Computed values

| formula | space group | theory | polycrystalline shear wave velocity [km/s] | Θ_D (elastic) [K] |
|---|---|---|---|---|
| La4Ag8Mg3In | Pm-3m | PET-MAD-S 1.6 (machine-learned potential) | 0.687 | 81.49 |
| Te₃SeO₁₂ | P1̄ | MACE-MPA-0+D3(BJ) (machine-learned potential) | 3.860 | 560.9 |
| RbCs₃As₄O₈ | Pm | MACE-MPA-0+D3(BJ) (machine-learned potential) | 1.393 | 165.4 |
| Ni₂ZnPt₃ | C2/m | MACE-MPA-0 (machine-learned potential) | 2.182 | 304.4 |
| ordered Al₀.₇₅Ga₀.₂₅Sb | P4̄3m | r²SCAN | 2.707 | 290.5 |
| Au₃LiRb₂ | P3̄m1 | PBE | 1.126 | 115.7 |
| ordered Si₀.₁₂₅Ge₀.₈₇₅ | P4̄3m | GFN1-xTB (tight binding) | 2.749 | 316.4 |
| Co₄FeMn₃P₄ | Pm | SevenNet-l3i5 (machine-learned potential) | 2.991 | 444.8 |
| In4GaP2Sb3 | Cm | PET-OMAD-S (machine-learned potential) | 2.050 | 221.1 |
| Ta2AsPO10 | C2 | MACE-MPA-0 (machine-learned potential) | 2.725 | 373.0 |
| Al₃Mg₆BS₁₂ | Pm | PET-MAD-S 1.6 (machine-learned potential) | 3.323 | 406.1 |
| ordered GaSb₀.₇₅P₀.₂₅ | P4̄3m | PET-MAD-S 1.6 (machine-learned potential) | 2.478 | 274.6 |